First-principles data

| Formula | System | Theory | Remark | Result |
|---|---|---|---|---|
| OH-terminated amorphous SiO2 (4.1 OH nm⁻²) | reaction Ru(chd)(CO)3 → Ru(chd)(CO)2* + CO (Ru(chd)(CO)3 = tricarbonyl(1,3-cyclohexadiene)ruthenium) at a full inhibitor layer of (dimethylamino)trimethylsilane (bound by SiMe3(NMe2) + H* → SiC3H9* + C2H7N; 2.8 per nm²), 1.45 nm² cell, gas at 10 Pa | transition-state theory on HSE06-D3(BJ)//r2SCAN+rVV10 | not checked against measurements; a product has no bond to the surface, and might desorb; from a constrained structure, not a true saddle; one patch of a glass that a learned potential made; the slab has a lower form; with estimated vibrations | lg(r_net / s⁻¹) per site, competing pathways excluded, T = 150 °C -20.9; lg(r_net / s⁻¹) per site, competing pathways excluded, T = 250 °C -17.0; lg(r_net / s⁻¹) per site, competing pathways excluded, T = 350 °C -14.3 |
| clean (110) surface of tungsten | reaction MoO2Cl2 → MoO2Cl* + Cl* at a full inhibitor layer of acetylacetone (enol) (bound by Hacac → C5H7O2* + ½ H2; 2.7 per nm²), 1.48 nm² cell, gas at 10 Pa | transition-state theory on optB88-vdW//r2SCAN+rVV10 | not checked against measurements; from a constrained structure, not a true saddle; the top may be a constrained point on the way into the layer; with estimated vibrations | lg(r_net / s⁻¹) per site, competing pathways excluded, T = 250 °C -3.7; lg(r_net / s⁻¹) per site, competing pathways excluded, T = 400 °C -3.0; lg(r_net / s⁻¹) per site, competing pathways excluded, T = 550 °C -2.7 |
| amorphous Si3N4 with 4.3×10¹⁴ cm⁻² NH2 and 4.3×10¹⁴ cm⁻² NH | reaction N-H* + Si2Cl6 → N-Si(SiCl3)Cl2* + HCl, 1.16 nm² cell, gas at 10 Pa | transition-state theory on r2SCAN+rVV10 | this method missed its lab check on sticking probabilities; includes a surface proton's move; its edge-sharing tetrahedra may be unusually reactive; one patch of a glass that a learned potential made; the adsorbed by-product has given its proton to another atom; the slab has a lower form | lg(r_net / s⁻¹) per site, competing pathways excluded, T = 150 °C 3.6; lg(r_net / s⁻¹) per site, competing pathways excluded, T = 250 °C 2.5; lg(r_net / s⁻¹) per site, competing pathways excluded, T = 350 °C 1.7; lg(r_net / s⁻¹) per site, competing pathways excluded, T = 450 °C 1.1 |
| clean (0001) surface of ruthenium | reaction HfCp(NMe2)3 → C11H22HfN3* + H* (by C-H scission; HfCp(NMe2)3 = (cyclopentadienyl)tris(dimethylamido)hafnium) at a full inhibitor layer of iodoethane (bound by EtI → C2H4* + I* + ½ H2; 2.5 per nm²), 1.57 nm² cell, gas at 10 Pa | transition-state theory on r2SCAN+rVV10 | not checked against measurements; a product has no bond to the surface, and might desorb; an unconfirmed saddle; assumes that the H is carried off; with estimated vibrations | lg(r_net / s⁻¹) per site, competing pathways excluded, T = 150 °C -3.9; lg(r_net / s⁻¹) per site, competing pathways excluded, T = 250 °C -4.5; lg(r_net / s⁻¹) per site, competing pathways excluded, T = 350 °C -4.9 |
| OH-terminated amorphous HfO2 (6.7 OH nm⁻²) | reaction C2F3O2* + H* → CF3COOH at a full inhibitor layer of CF3COOH (bound by CF3COOH + OH* → C2O2F3* + H2O; 4.2 per nm²), 1.19 nm² cell | transition-state theory on r2SCAN+rVV10 | this method missed its lab check on layers' densities and losses; an upper limit; one patch of a glass that a learned potential made; the loss may only thin the layer | lg(r_net / s⁻¹) per site, competing pathways excluded, T = 150 °C -7.1; lg(r_net / s⁻¹) per site, competing pathways excluded, T = 250 °C -3.3; lg(r_net / s⁻¹) per site, competing pathways excluded, T = 350 °C -0.7; lg(r_net / s⁻¹) per site, competing pathways excluded, T = 450 °C 1.1 |
| bare TiN(100) | reaction MoOCl4 → MoOCl3* + Cl* at a full inhibitor layer of ethanol (bound by EtOH → C2H5O* + ½ H2; 6.7 per nm²), 1.78 nm² cell, gas at 10 Pa | transition-state theory on optB88-vdW//r2SCAN+rVV10 | not checked against measurements; a product has no bond to the surface, and might desorb; each molecule is taken to wait as the bound ion; the adsorbed precursor is ionized, so this holds only at about one per cell; the product can fall back, so it assumes a further step that takes 1 s; with estimated vibrations | lg(r_net / s⁻¹) per site, competing pathways excluded, T = 250 °C -3.8; lg(r_net / s⁻¹) per site, competing pathways excluded, T = 400 °C -4.3; lg(r_net / s⁻¹) per site, competing pathways excluded, T = 550 °C -6.1 |
| amorphous Al2O3 with 7.2 OH per nm² | reaction O-H* + AlMe2(OiPr) → O-AlMe(OiPr)* + CH4 (AlMe2(OiPr) = isopropoxodimethylaluminium), 1.11 nm² cell, gas at 10 Pa | transition-state theory on optB88-vdW//r2SCAN+rVV10 | r2SCAN+rVV10 missed its lab check on sticking probabilities; includes a surface proton's move; one patch of a glass that a learned potential made; the slab has a lower form; with estimated vibrations | lg(r_net / s⁻¹) per site, competing pathways excluded, T = 150 °C 4.2; lg(r_net / s⁻¹) per site, competing pathways excluded, T = 250 °C 4.3; lg(r_net / s⁻¹) per site, competing pathways excluded, T = 350 °C 4.3; lg(r_net / s⁻¹) per site, competing pathways excluded, T = 450 °C 4.3 |